Simulation summary

monoclinic zirconium dioxide (space group P21/c), magnesium replacing zirconium, charge -1, spin 1/2, about C1 symmetry, nucleus: Zr with 7 O at 2.05 to 2.25 Å, 2.25 Å from the atom with the most spin / r²SCAN on HSE06 geometries (remark: this charge is never the stable one; the isotropic part lacks core polarization; in a test radical the isotropic part was over 25% off the all-electron value) / axial ⁹¹Zr hyperfine coupling b (A∥ = a + 2b) 0.54 MHz